| crystal | symmetry | case | theory | remark | result |
|---|---|---|---|---|---|
| K2Ca2PAs | P4mm | neutral H interstitial, 24-atom cell | r²SCAN | - | largest shift of a host atom 0.510 Å |
| Na2MnSiSe4 | P-4 | - | MS1 | - | largest spin moment on one atom 4.389 μB |
| Nb6WPt | I4/mmm | (100) surface, 4.6 Å film | GGA-PBEsol | - | work function 4.40 eV |
| RbIO2F2 (100) | Pca21 | 12.7 Å thick film | r2SCAN+rVV10 | - | electron affinity 2.04 eV |
| HfZr2Rh2NiAl3 | Cm | neutral Hf_Rh defect, 27 atoms per supercell, pure elements as reference | r2SCAN+SOC | doubtful: it includes the strain energy of another functional's geometry | formation energy 3.66 eV |
| ordered Mg1.5Zn0.5SnO4 | Imm2 | neutral Vac_O defect (next to 1 Mg, 2 Sn and 1 Zn), 28 atoms per supercell, pure elements as reference | HSE | doubtful: it includes the strain energy of another functional's geometry | formation energy 4.71 eV |
| Ta4GaTe4Se4 | F-43m | Pb substituting for Ga, 1 in 4 | HISS | - | density of states within about 0.4 eV of the Fermi level 0.519 states/eV per atom |
| intermetallic In4Bi (010) | C2/m | 7.0 Å thick film | HSE | doubtful | work function 4.02 eV |
| intermetallic NiAl2 (100) | I4/mmm | 8.0 Å thick film | HSE03 | - | density of states within about 0.2 eV of the Fermi level 0.513 states/eV per atom |
| ordered Cd0.6Hg0.4Se (11-20) | R3m | 4.3 Å thick film | r²SCAN | - | surface energy 0.24 J/m2 |
| intermetallic Ti2MoFe | P4/mmm | - | GGA-PBEsol | - | density of states within about 0.2 eV of the Fermi level 0.775 states/eV per atom; mean Fermi velocity 4.544 10⁵ m/s; shear modulus (Hill average) 67.86 GPa; Young's modulus (Hill average) 182.5 GPa; elastic constant C11 305.2 GPa; elastic constant C12 154.5 GPa |
| intermetallic VMnNiGa | F-43m | - | DFT-LDA | doubtful: it includes the strain energy of another functional's geometry | energy of mixing from VMn2Ga and VNi2Ga in the Fm-3m structure -91.83 meV/atom |
| Mg4Au3Cu | R-3m | Pt substituting for Au (14-fold site), 1 in 12 | GGA-PBEsol | - | density of states within about 0.4 eV of the Fermi level 0.277 states/eV per atom |
| intermetallic NbRh2Pt | P4/mmm | - | GGA-PBEsol | - | density of states within about 0.4 eV of the Fermi level 0.573 states/eV per atom |
| Zr3FeN | Cmcm | - | r²SCAN | - | formation energy -0.82 eV/atom |
| ordered Cd0.25Zn0.75O | I-42m | - | GGA-PBEsol | - | formation energy -1.34 eV/atom |